{"compound": "Hg2Zn4S5Se", "space_group": "No. 160", "method": "CAM-B3LYP", "calculated E_gap [eV]": 4.09}
{"compound": "TaNO", "space_group": "I41md", "system": "-1.5% biaxial strain in the (001) plane", "method": "B3LYP", "calculated E_gap [eV]": 2.68, "measured": "unstrained TaNO (phase not stated): band gap 2.4 eV (approximate)"}
{"compound": "In2GaP3", "space_group": "No. 156", "system": "(0001) biaxial strain, ε_∥ = -2.25%, ε_⊥ = 0", "method": "DD-RSH-CAM", "calculated E_gap [eV]": 1.51}
{"compound": "ordered Zn0.75Hg0.25S", "space_group": "No. 38", "method": "HSE06", "calculated E_gap [eV]": 2.24}
{"compound": "TaAl2F8", "space_group": "No. 12", "method": "r2SCAN", "remark": "doubtful: a missing or small moment may come from starting with too little spin, or none", "calculated E_gap [eV]": 0.00}
{"compound": "Be5Hf", "space_group": "No. 191", "method": "HSE06", "calculated E_gap [eV]": 0.00}
{"compound": "Mg2Ge4Te2SSe3", "space_group": "No. 8", "method": "HSE06", "calculated E_gap [eV]": 0.64}
{"compound": "Sr2Cu2CdO2Se2", "space_group": "No. 139", "method": "HSE06", "calculated E_gap [eV]": 1.19}